Relaxed structures from a DFT study of interstitial Pd in HfZrO4 (P21)

They can include metastable forms and reference structures, such as a clean host or a free molecule. Learned potentials proposed many of the starting structures, and made any amorphous part.

A periodic cell (Hf16O64PdZr16, charge +1, atomic moments summing to 1 μB), relaxed in r2SCAN with forces of up to 0.16 eV/Å left:
97
Lattice="-0.0046 0 10.5321 10.0993 0 5.2652 -0.0023 10.1551 5.266" pbc="T T T"
O 2.195 0.724 1.899
Zr 1.205 2.536 2.476
Zr 3.892 0.1 2.851
O 2.927 3.214 3.348
O 0.204 1.267 3.87
O 5.277 1.278 3.891
O 0.21 6.351 3.876
O 0.238 3.809 4.075
O 2.864 5.804 4.544
O 7.922 0.731 4.567
O 2.868 0.797 4.587
Hf 3.901 2.566 5.121
Hf 1.193 5.084 5.44
O 2.118 8.329 5.862
O 7.285 3.25 5.98
O 2.24 3.311 5.998
O 5.027 6.394 6.275
O 4.87 1.275 6.471
O 9.921 1.271 6.482
O 4.917 3.811 6.707
O 2.168 0.718 7.18
O 7.2 0.682 7.182
O 7.274 5.763 7.178
O 2.146 5.715 7.258
Pd 3.589 7.328 7.405
Zr 1.175 2.54 7.721
Zr 6.335 7.566 7.74
Zr 6.277 2.511 7.751
Zr 0.985 7.66 7.755
Zr 3.892 0.033 8.035
Zr 8.906 0.035 8.079
Zr 8.962 5.072 8.076
Zr 3.896 4.888 8.198
O 7.972 3.239 8.618
O 7.968 8.336 8.61
O 2.897 3.155 8.667
O 2.66 8.528 8.754
O 5.252 1.247 9.142
O 0.203 1.275 9.134
O 0.172 6.351 9.142
O 5.335 6.248 9.151
O 0.221 3.812 9.333
O 0.133 8.907 9.34
O 5.196 8.862 9.335
O 5.255 3.734 9.391
O 2.883 0.688 9.84
O 7.9 0.753 9.829
O 7.948 5.807 9.83
O 2.87 5.806 9.863
Hf 8.938 7.618 10.346
Hf 3.883 2.468 10.421
Hf 8.956 2.54 10.367
Hf 3.883 7.598 10.407
Hf 1.18 5.073 10.719
Hf 6.267 5.065 10.707
Hf 1.201 10.146 10.694
Hf 6.232 10.14 10.687
O 7.292 3.268 11.25
O 7.242 8.333 11.195
O 2.202 8.353 11.244
O 2.236 3.298 11.26
O 9.929 1.273 11.731
O 4.869 6.333 11.7
O 9.903 6.357 11.745
O 4.884 1.262 11.767
O 9.932 3.813 11.927
O 4.871 8.881 11.923
O 9.86 8.911 11.914
O 4.91 3.788 11.95
O 7.232 5.776 12.443
O 7.233 0.717 12.451
O 2.158 5.791 12.46
Zr 6.276 2.545 13.006
Zr 1.158 7.628 12.983
Zr 6.258 7.62 12.971
Zr 8.939 0.021 13.328
Zr 3.868 5.042 13.278
Zr 8.921 5.064 13.331
O 2.893 8.347 13.791
O 7.965 3.252 13.898
O 7.955 8.313 13.861
O 5.21 6.332 14.274
O 5.262 3.807 14.609
O 0.193 8.897 14.572
O 5.284 8.885 14.561
O 7.904 5.828 15.079
Hf 3.874 7.599 15.398
Hf 8.96 2.525 15.639
Hf 8.913 7.621 15.641
Hf 6.286 5.027 15.938
Hf 1.185 10.147 15.954
Hf 6.241 10.147 15.974
O 7.271 8.377 16.508
O 9.911 6.352 17
O 9.943 3.804 17.203
O 4.903 8.922 17.248
O 9.919 8.893 17.189

A periodic cell (Hf16O64PdZr16), relaxed in r2SCAN with forces of up to 0.26 eV/Å left:
97
Lattice="-0.0046 0 10.5321 10.0993 0 5.2652 -0.0023 10.1551 5.266" pbc="T T T"
O 2.141 0.713 1.93
Zr 1.157 2.561 2.465
Zr 3.87 0 2.771
O 2.87 3.222 3.355
O 0.179 1.317 3.876
O 5.231 1.278 3.869
O 0.172 6.374 3.88
O 0.187 3.839 4.06
O 2.881 0.727 4.552
O 7.912 0.688 4.578
O 2.78 5.831 4.561
Hf 3.849 2.511 5.109
Hf 6.204 0.021 5.421
Hf 1.221 0.079 5.462
Hf 1.144 5.091 5.45
O 7.195 3.028 6.017
O 2.19 3.282 5.971
O 2.203 8.36 5.961
O 4.834 1.248 6.484
O 9.889 1.3 6.451
O 4.752 6.261 6.49
O 4.853 3.708 6.77
O 7.157 0.612 7.227
O 2.167 0.745 7.188
O 2.097 5.766 7.218
O 7.178 5.723 7.258
Zr 1.162 2.557 7.746
Zr 1.183 7.63 7.708
Zr 6.225 7.591 7.738
Zr 6.247 2.454 7.835
Zr 3.865 0.02 8.078
Zr 8.919 0.033 8.052
Zr 3.833 5.083 8.081
Zr 8.927 5.109 8.089
O 2.873 3.236 8.627
O 7.942 3.271 8.609
O 2.917 8.307 8.567
O 7.945 8.287 8.607
O 0.156 1.272 9.121
O 5.219 6.352 9.108
O 5.189 1.277 9.176
O 0.117 6.404 9.171
O 0.239 3.817 9.301
O 5.258 8.892 9.301
O 0.31 8.985 9.303
O 5.217 3.814 9.363
O 2.82 0.766 9.835
O 7.859 0.82 9.801
O 2.812 5.83 9.829
O 7.905 5.821 9.862
Hf 3.861 7.63 10.339
Hf 3.834 2.562 10.377
Hf 8.917 2.566 10.368
Hf 8.933 7.635 10.366
Hf 1.154 0.011 10.694
Hf 6.214 0.053 10.722
Hf 1.13 5.1 10.7
Hf 6.215 5.079 10.687
O 7.225 3.296 11.222
O 2.191 8.36 11.218
O 7.229 8.354 11.192
O 2.179 3.323 11.252
O 4.815 1.276 11.747
O 9.881 1.286 11.727
O 4.856 6.358 11.655
O 9.885 6.371 11.745
O 4.844 3.822 11.941
O 9.899 3.817 11.926
O 4.819 8.896 11.896
O 9.924 8.91 11.921
O 2.121 5.807 12.447
O 7.164 0.782 12.463
O 7.174 5.777 12.489
Zr 6.213 7.657 12.892
Zr 6.211 2.566 13.001
Zr 1.212 7.646 13.052
Zr 8.847 0.01 13.314
Zr 3.804 5.067 13.295
Zr 8.887 5.051 13.331
O 7.996 3.083 13.787
O 8.044 8.367 13.837
O 2.875 8.38 13.895
O 5.008 6.441 14.216
O 5.202 3.82 14.629
O 0.181 8.9 14.601
O 5.252 8.935 14.576
O 7.956 5.175 15.162
Pd 6.862 7.028 15.33
Hf 8.928 2.558 15.584
Hf 3.871 7.579 15.617
Hf 9.193 7.805 15.699
Hf 6.212 4.783 16.142
O 7.477 8.646 16.641
O 9.883 6.407 17.021
O 9.884 3.842 17.185
O 4.917 8.86 17.177
O 10.028 8.959 17.242

A periodic cell (Hf16O64PdZr16), relaxed in r2SCAN with forces of up to 0.29 eV/Å left:
97
Lattice="-0.0046 0 10.5321 10.0993 0 5.2652 -0.0023 10.1551 5.266" pbc="T T T"
O 2.117 0.72 1.975
Zr 1.15 2.587 2.488
Zr 3.85 0.022 2.802
O 2.893 3.262 3.315
O 5.208 1.294 3.812
O 0.168 1.315 3.893
O 0.183 6.412 3.882
O 0.165 3.86 4.062
O 2.844 0.743 4.617
O 7.903 0.775 4.584
O 2.885 5.741 4.634
Hf 3.882 2.591 4.998
Hf 1.142 5.133 5.437
O 2.09 3.349 5.929
O 7.227 3.322 5.988
O 2.177 8.376 5.98
O 5.013 1.338 6.341
O 9.879 1.321 6.497
O 4.853 6.364 6.531
O 4.836 3.857 6.653
O 7.222 0.7 7.214
O 2.125 5.836 7.204
O 7.197 5.813 7.212
O 2.056 0.006 7.291
Pd 3.137 1.899 7.357
Zr 6.193 2.524 7.74
Zr 0.876 2.765 7.821
Zr 1.161 7.669 7.759
Zr 6.241 7.654 7.766
Zr 8.916 0.041 8.088
Zr 3.835 5.137 8.092
Zr 8.906 5.125 8.083
O 7.916 3.254 8.613
O 2.903 8.328 8.6
O 7.936 8.38 8.641
O 2.689 3.453 8.753
O 5.293 1.216 9.188
O 0.172 1.351 9.169
O 0.172 6.403 9.166
O 5.229 6.359 9.158
O 5.175 3.796 9.308
O 0.184 8.929 9.332
O 0.085 3.926 9.393
O 5.24 8.907 9.352
O 2.852 0.705 9.919
O 7.932 0.725 9.88
O 2.863 5.835 9.859
O 7.885 5.842 9.855
Hf 8.9 2.565 10.347
Hf 3.837 2.536 10.381
Hf 3.863 7.623 10.368
Hf 8.929 7.654 10.373
Hf 1.142 0.04 10.744
Hf 6.224 0.023 10.742
Hf 1.18 5.139 10.745
Hf 6.186 5.074 10.688
Hf 1.164 10.132 10.719
Hf 6.251 10.146 10.693
O 2.082 8.155 11.119
O 7.19 3.264 11.201
O 2.159 3.28 11.258
O 7.243 8.346 11.258
O 4.832 1.291 11.749
O 4.831 6.361 11.749
O 9.958 1.349 11.786
O 9.869 6.421 11.775
O 4.828 3.83 11.921
O 9.769 3.933 11.899
O 9.901 8.937 11.94
O 4.86 8.886 11.963
O 7.213 0.731 12.47
O 2.114 5.777 12.504
O 7.142 5.769 12.461
Zr 6.219 2.579 12.989
Zr 6.235 7.605 13.021
Zr 1.167 7.71 12.974
Zr 8.924 0.052 13.347
Zr 3.852 5.127 13.334
Zr 8.848 5.194 13.376
Zr 3.875 9.908 13.503
O 7.956 3.252 13.861
O 2.939 8.093 13.935
O 7.94 8.317 13.884
O 5.229 6.339 14.434
O 5.275 3.836 14.566
O 0.19 8.949 14.601
O 5.254 8.819 14.692
O 7.866 5.853 15.121
Hf 8.872 2.589 15.684
Hf 3.849 7.555 15.724
Hf 8.911 7.657 15.657
Hf 6.191 5.099 16.002
O 7.222 8.354 16.529
O 9.878 6.39 17.036
O 9.89 3.852 17.221
O 4.861 8.906 17.244
O 9.819 8.924 17.169

A periodic cell (Hf16O64PdZr16, charge -1, atomic moments summing to 0.9 μB), relaxed in r2SCAN with forces of up to 0.17 eV/Å left:
97
Lattice="-0.0046 0 10.5321 10.0993 0 5.2652 -0.0023 10.1551 5.266" pbc="T T T"
Zr 1.182 2.682 2.375
Pd 1.677 0.066 2.959
O 2.852 3.287 3.392
O 5.281 1.295 3.878
O 0.111 1.362 3.896
O 0.17 6.376 3.883
O 0.18 3.869 4.055
O 7.921 0.733 4.594
O 2.85 5.812 4.565
O 2.927 0.715 4.671
Hf 3.868 2.545 5.106
Hf 1.183 5.085 5.444
Hf 6.237 0.017 5.451
O 2.176 8.305 5.895
O 2.191 3.273 5.984
O 7.221 3.252 5.965
O 4.859 1.28 6.475
O 9.925 1.313 6.481
O 4.85 6.334 6.46
O 4.853 3.805 6.692
O 2.133 0.713 7.211
O 7.198 0.703 7.196
O 2.158 5.755 7.19
O 7.195 5.771 7.182
Zr 1.177 7.634 7.7
Zr 6.245 7.586 7.729
Zr 6.204 2.549 7.775
Zr 1.165 2.564 7.755
Zr 4.091 10.121 8.009
Zr 3.85 5.066 8.106
Zr 8.9 5.114 8.091
O 2.878 3.2 8.645
O 7.921 3.278 8.617
O 3.035 8.171 8.561
O 7.962 8.292 8.592
O 5.206 1.25 9.113
O 5.247 6.324 9.141
O 0.147 6.383 9.119
O 0.187 1.304 9.163
O 0.186 3.852 9.323
O 5.32 8.896 9.284
O 5.207 3.781 9.371
O 0.043 8.894 9.42
O 2.841 0.624 9.727
O 7.884 0.782 9.819
O 2.833 5.844 9.831
O 7.874 5.803 9.841
Hf 3.875 7.618 10.338
Hf 8.934 2.573 10.361
Hf 8.907 7.622 10.358
Hf 3.733 2.406 10.454
Hf 6.186 5.041 10.7
Hf 1.134 5.18 10.68
Hf 1.141 10.138 10.805
O 7.255 3.287 11.246
O 2.187 3.523 11.199
O 2.171 8.342 11.211
O 7.197 8.335 11.206
O 5.019 1.254 11.683
O 4.823 6.319 11.722
O 9.905 6.342 11.73
O 9.871 1.293 11.771
O 9.909 3.819 11.925
O 9.769 8.841 11.862
O 4.849 8.879 11.883
O 2.559 1.306 11.996
O 4.849 3.769 11.978
O 7.229 0.665 12.472
O 2.111 5.814 12.48
O 7.188 5.774 12.457
Zr 6.259 2.546 12.988
Zr 1.172 7.637 13.033
Zr 6.206 7.611 12.973
Zr 3.839 5.076 13.314
Zr 8.908 5.096 13.316
Zr 3.872 10.154 13.293
Zr 8.905 10.154 13.327
Zr 8.928 0.025 13.361
O 2.924 8.276 13.825
O 7.957 3.239 13.874
O 7.876 8.324 13.874
O 5.218 6.334 14.383
O 5.229 3.81 14.604
O 0.201 8.913 14.603
O 5.247 8.876 14.56
O 7.879 5.788 15.096
Hf 8.921 2.565 15.635
Hf 3.88 7.597 15.597
Hf 8.87 7.593 15.639
Hf 6.263 10.138 15.913
Hf 6.197 5.052 15.968
Hf 1.18 10.128 16.014
O 7.234 8.34 16.502
O 9.863 6.394 17.025
O 4.881 8.854 17.14
O 9.855 3.867 17.163
O 9.914 8.907 17.248

A periodic cell (Hf16O64PdZr16, charge -1, atomic moments summing to 0.9 μB), relaxed in r2SCAN with forces of up to 0.13 eV/Å left:
97
Lattice="-0.0046 0 10.5321 10.0993 0 5.2652 -0.0023 10.1551 5.266" pbc="T T T"
O 2.045 0.586 1.984
Zr 0.933 2.524 2.518
O 2.126 4.097 3.413
O 0.208 6.304 3.816
O 0.165 1.234 3.928
O 5.413 1.176 3.966
O 7.969 0.677 4.6
O 2.931 0.587 4.69
Hf 3.954 2.409 5.193
Hf 1.278 4.944 5.28
O 2.221 3.162 5.907
O 7.213 3.219 5.945
O 2.225 8.367 5.984
O 4.892 1.209 6.516
O 9.83 1.257 6.499
O 4.866 6.344 6.482
O 4.872 3.781 6.686
O 2.162 5.7 7.141
O 7.208 0.634 7.224
O 2.152 0.683 7.235
O 7.182 5.74 7.199
Zr 1.207 7.561 7.694
Zr 1.182 2.524 7.753
Zr 6.229 2.517 7.753
Zr 6.241 7.593 7.769
Zr 3.871 5.074 8.05
Zr 8.877 5.074 8.09
Zr 3.88 10.123 8.121
O 2.916 3.203 8.582
O 7.894 3.18 8.606
O 2.892 8.238 8.614
O 7.959 8.299 8.613
O 5.23 1.257 9.13
O 0.193 6.322 9.12
O 5.23 6.316 9.141
O 0.205 1.266 9.164
O 0.195 3.798 9.327
O 5.25 3.795 9.335
O 0.204 8.855 9.343
O 10.023 3.78 9.425
O 5.243 8.826 9.366
O 7.906 0.683 9.839
O 2.846 5.77 9.788
O 7.878 5.822 9.821
O 2.866 0.718 9.874
Hf 3.879 2.522 10.33
Hf 8.855 2.479 10.446
Hf 3.843 7.585 10.383
Hf 8.972 7.57 10.367
Hf 1.174 5.07 10.703
Hf 6.209 5.079 10.71
Hf 1.174 10.132 10.723
Hf 6.273 10.091 10.726
O 2.148 3.256 11.196
O 7.287 8.302 11.24
O 2.196 8.386 11.234
O 7.231 3.286 11.26
O 4.944 1.247 11.677
O 9.933 6.293 11.687
O 4.889 6.366 11.736
O 9.907 1.244 11.777
O 4.88 3.854 11.927
O 9.916 8.84 11.936
O 9.949 3.763 11.962
O 4.882 8.861 11.954
O 2.268 5.995 12.285
O 7.262 0.708 12.456
O 7.226 5.767 12.46
Zr 6.216 2.512 13.019
Zr 1.196 7.635 12.994
Zr 6.252 7.607 12.998
Pd 3.368 2.571 13.194
Zr 8.948 5.06 13.298
Zr 3.868 10.137 13.346
Zr 8.92 10.098 13.345
Zr 3.822 5.225 13.375
O 7.933 3.223 13.879
O 2.917 8.339 13.886
O 7.961 8.276 13.889
O 5.283 6.368 14.428
O 5.173 3.815 14.634
O 0.216 8.863 14.616
O 5.279 8.896 14.6
O 7.921 5.765 15.113
O 2.895 5.998 15.151
Hf 8.902 2.534 15.612
Hf 8.938 7.576 15.636
Hf 3.914 7.673 15.67
Hf 6.218 5.06 15.964
Hf 1.177 10.146 16.01
Hf 6.253 10.114 15.98
O 7.262 8.306 16.513
O 9.909 6.335 17.008
O 9.835 3.826 17.171
O 4.905 8.88 17.233
O 9.917 8.871 17.208
Zr 8.938 10.141 18.629

A periodic cell (Hf16O64PdZr16, charge -2), relaxed in r2SCAN with forces of up to 0.12 eV/Å left:
97
Lattice="-0.0046 0 10.5321 10.0993 0 5.2652 -0.0023 10.1551 5.266" pbc="T T T"
Zr 1.088 2.777 2.467
Pd 1.797 0.297 2.553
O 2.861 3.247 3.389
O 0.14 1.357 3.913
O 0.162 6.38 3.918
O 5.286 1.346 3.957
O 0.153 3.88 4.116
O 7.851 0.704 4.615
O 2.87 5.686 4.642
O 2.898 0.712 4.67
Hf 3.836 2.579 5.141
Hf 1.15 0.033 5.493
Hf 6.188 0.06 5.523
Hf 1.156 5.098 5.537
O 1.94 7.93 5.845
O 2.147 3.2 6.044
O 7.176 3.261 5.985
O 4.813 1.34 6.546
O 9.874 1.377 6.517
O 4.845 6.412 6.479
O 4.836 3.883 6.693
O 7.171 5.782 7.21
O 2.105 0.55 7.283
O 7.162 0.738 7.253
O 2.091 5.743 7.274
Zr 1.168 7.649 7.703
Zr 6.272 7.615 7.744
Zr 6.177 2.601 7.771
Zr 1.271 2.472 7.934
Zr 8.907 0.056 8.053
Zr 8.876 5.143 8.126
Zr 3.867 5.221 8.085
Zr 4.154 10.143 8.086
O 7.923 3.279 8.639
O 2.915 3.498 8.611
O 3.002 8.199 8.552
O 7.966 8.302 8.621
O 5.116 1.316 9.199
O 0.172 6.379 9.158
O 5.262 6.405 9.186
O 0.182 8.954 9.326
O 0.183 3.809 9.396
O 5.253 3.873 9.352
O 5.304 8.916 9.374
O 2.309 1.489 9.651
O 7.859 0.773 9.86
O 7.876 5.847 9.874
O 2.864 5.86 9.917
Hf 8.918 2.572 10.426
Hf 3.8 2.678 10.373
Hf 3.857 7.66 10.393
Hf 8.943 7.67 10.394
Hf 6.162 0.043 10.682
Hf 6.2 5.128 10.743
Hf 1.132 5.154 10.708
O 2.126 8.331 11.176
O 7.205 8.356 11.244
O 7.217 3.303 11.26
O 2.183 3.453 11.339
O 4.792 1.344 11.762
O 9.886 1.29 11.756
O 4.832 6.398 11.763
O 9.822 6.351 11.794
O 9.811 8.925 11.864
O 9.898 3.812 12.002
O 4.833 3.882 11.965
O 4.827 8.945 11.953
O 7.123 0.745 12.48
O 2.03 5.738 12.522
O 7.175 5.764 12.505
Zr 6.19 2.628 13.021
Zr 1.141 7.624 12.989
Zr 6.234 7.641 13.008
Zr 8.843 0.021 13.3
Zr 3.798 5.143 13.372
Zr 8.911 5.088 13.363
Zr 3.83 10.077 13.457
O 3.014 7.982 13.668
O 7.991 8.318 13.846
O 7.884 3.284 13.915
O 10.053 1.287 14.347
O 5.213 6.362 14.43
O 0.218 8.903 14.524
O 5.427 8.87 14.524
O 5.2 3.852 14.608
O 7.879 5.844 15.138
O 3.289 9.646 15.414
Hf 3.813 7.651 15.593
Hf 8.911 7.667 15.619
Hf 8.879 2.526 15.653
Hf 1.337 10.082 15.833
Hf 6.177 5.104 15.967
O 7.282 8.407 16.523
O 9.857 6.42 17.03
O 9.799 3.922 17.188
O 4.966 8.89 17.22
O 9.884 8.927 17.176

A periodic cell (Hf32O128PdZr32, charge -2), relaxed in r2SCAN:
193
Lattice="10.1016 -10.1551 -0.0009 -10.1016 -10.1551 0.0009 -10.097 0 -10.5312" pbc="T T T"
Hf -13.987 -15.229 -10.385
Hf -8.946 -15.247 -10.401
Hf -8.921 -10.157 -10.376
Hf -19.036 -10.143 -10.355
Hf -3.89 -10.138 -10.373
Hf -8.906 -5.086 -10.363
Hf -13.966 -10.145 -10.346
Hf -13.966 -5.077 -10.345
O -12.95 -11.961 -9.863
O -2.854 -11.971 -9.852
O -2.858 -6.892 -9.854
O -7.902 -17.043 -9.837
O -7.859 -11.936 -9.843
O -12.947 -6.895 -9.784
O -7.884 -6.864 -9.838
O -7.891 -1.782 -9.827
O -10.29 -13.983 -9.367
O -5.239 -13.959 -9.33
O -15.33 -8.882 -9.329
O -10.271 -8.88 -9.35
O -5.255 -8.87 -9.333
O -0.193 -8.878 -9.302
O -10.283 -3.813 -9.324
O -5.249 -3.799 -9.339
O -10.241 -11.469 -9.207
O -10.279 -16.503 -9.123
O -5.224 -16.502 -9.105
O -15.328 -11.422 -9.138
O -5.207 -11.409 -9.14
O -0.183 -11.417 -9.125
O -10.287 -6.344 -9.117
O -5.225 -6.341 -9.132
O -7.954 -19.589 -8.611
O -13.015 -14.572 -8.628
O -7.933 -14.559 -8.63
O -2.884 -14.516 -8.611
O -7.948 -9.458 -8.613
O -2.908 -9.446 -8.604
O -7.934 -4.364 -8.614
O -12.988 -9.468 -8.529
Zr -8.916 -17.742 -8.052
Zr -13.956 -12.713 -8.079
Zr -8.88 -12.71 -8.099
Zr -3.853 -12.666 -8.063
Zr -3.861 -7.601 -8.069
Zr -8.933 -2.526 -8.066
Zr -13.967 -7.61 -8.01
Zr -8.934 -7.614 -8.047
Zr -16.373 -10.17 -7.761
Zr -11.234 -10.236 -7.816
Zr -11.288 -15.211 -7.74
Zr -6.222 -15.204 -7.726
Zr -6.235 -10.144 -7.746
Zr -1.184 -10.121 -7.732
Zr -6.227 -5.077 -7.742
Zr -11.271 -5.043 -7.717
O -12.139 -12.218 -7.36
O -7.196 -17.048 -7.182
O -7.135 -12.025 -7.242
O -2.156 -11.939 -7.206
O -7.206 -6.914 -7.198
O -2.139 -6.923 -7.213
O -7.231 -1.844 -7.194
O -12.269 -6.878 -7.115
O -9.902 -13.988 -6.684
O -4.876 -13.922 -6.67
O -15.077 -8.896 -6.698
O -9.893 -8.855 -6.665
O -4.873 -8.869 -6.679
O 0.185 -8.869 -6.664
O -9.918 -3.777 -6.676
O -4.865 -3.815 -6.676
O -9.708 -11.487 -6.571
O -9.891 -16.499 -6.465
O -15.001 -11.445 -6.5
O -4.838 -11.391 -6.47
O 0.182 -11.399 -6.467
O -9.909 -6.292 -6.454
O -4.847 -6.338 -6.462
O -4.816 -16.458 -6.448
O -7.251 -14.483 -5.968
O -2.243 -14.364 -6.034
O -7.247 -9.438 -5.966
O -2.202 -9.384 -5.971
O 2.823 -9.422 -5.961
O -7.242 -4.355 -5.979
O -2.177 -4.411 -5.969
Hf -11.264 -12.677 -5.512
Hf -6.233 -12.657 -5.454
Hf -6.212 -17.733 -5.441
Hf -1.19 -12.658 -5.432
Hf -6.22 -7.61 -5.441
Hf -1.169 -7.597 -5.442
Hf -6.257 -2.572 -5.437
Pd -11.893 -10.04 -5.338
Hf -11.347 -7.481 -5.34
Hf -8.932 -15.217 -5.097
Hf -3.872 -15.101 -5.057
Hf -14.274 -10.167 -5.054
Hf -8.961 -10.153 -5.114
Hf 1.165 -10.154 -5.086
Hf -3.883 -10.11 -5.107
Hf -8.911 -5.076 -5.082
Hf -3.867 -5.059 -5.083
O -3.228 -18.389 -4.926
O -7.898 -11.955 -4.578
O 2.155 -11.987 -4.596
O -2.859 -11.867 -4.581
O -7.857 -6.875 -4.559
O -2.853 -6.887 -4.573
O 2.214 -6.872 -4.564
O -2.963 -2.056 -4.628
O -2.436 -16.343 -4.244
O -0.216 -13.978 -4.111
O -5.282 -13.912 -4.053
O -0.217 -8.868 -4.07
O -5.249 -8.849 -4.06
O -5.262 -3.812 -4.059
O -0.198 -3.794 -4.078
O 4.62 -8.883 -3.965
O -10.331 -8.834 -3.971
O -5.14 -16.483 -3.899
O -5.264 -11.363 -3.883
O -0.209 -11.422 -3.856
O 4.754 -11.449 -3.875
O -5.221 -6.333 -3.856
O -0.174 -6.337 -3.86
O -0.024 -16.487 -3.816
O -10.233 -11.426 -3.823
O 2.181 -14.507 -3.352
O -7.95 -9.447 -3.36
O -7.94 -14.54 -3.343
O -2.904 -14.236 -3.33
O 2.078 -9.499 -3.3
O -2.906 -9.432 -3.326
O -2.924 -4.442 -3.296
O -3.084 -20.018 -3.12
Zr -3.781 -17.887 -2.988
Zr -8.902 -12.702 -2.798
Zr 1.159 -12.704 -2.801
Zr -3.9 -12.564 -2.787
Zr -8.894 -7.62 -2.758
Zr -3.863 -7.584 -2.793
Zr 1.185 -7.61 -2.797
Zr -3.85 -2.506 -2.832
Zr -1.322 -15.319 -2.601
Zr -6.202 -15.223 -2.471
Zr -6.25 -10.108 -2.465
Zr -1.186 -10.129 -2.464
Zr -6.218 -5.053 -2.469
Zr -1.18 -5.06 -2.468
Zr -11.292 -10.201 -2.386
Zr 3.834 -10.13 -2.415
O -2.144 -17.239 -1.931
O -7.207 -11.965 -1.925
O 2.868 -11.996 -1.917
O -2.181 -11.915 -1.901
O -7.184 -6.901 -1.909
O -2.144 -6.918 -1.913
O 2.899 -6.903 -1.941
O -2.096 -1.959 -1.93
O 0.145 -13.982 -1.459
O -4.877 -13.908 -1.408
O -4.87 -8.857 -1.4
O 0.174 -8.876 -1.399
O 5.257 -8.842 -1.389
O -4.855 -3.796 -1.4
O 0.197 -3.815 -1.397
O -9.89 -8.903 -1.35
O 0.165 -16.516 -1.193
O -4.876 -16.446 -1.204
O -9.907 -11.435 -1.173
O -4.88 -11.368 -1.185
O 0.195 -11.425 -1.22
O 5.231 -11.406 -1.205
O -4.843 -6.332 -1.181
O 0.207 -6.346 -1.199
O -2.215 -14.55 -0.753
O 2.844 -14.493 -0.707
O -7.254 -9.399 -0.694
O -2.202 -9.392 -0.668
O 2.848 -9.386 -0.695
O -2.173 -4.39 -0.666
O 2.852 -4.325 -0.714
O 7.955 -9.488 -0.626
Hf -1.17 -17.783 -0.152
Hf -6.225 -12.678 -0.174
Hf -1.171 -12.73 -0.223
Hf 3.891 -12.698 -0.183
Hf -6.21 -7.605 -0.154
Hf -1.169 -7.6 -0.16
Hf 3.909 -7.584 -0.189
Hf -1.175 -2.564 -0.153
